Al4 Ga1 In1 P6 (#8); WC (remark: doubtful: it includes the strain energy of another functional's geometry); energy of mixing from GaAl2P3 and InAl2P3 in the Imm2 structure 2.825 meV/atom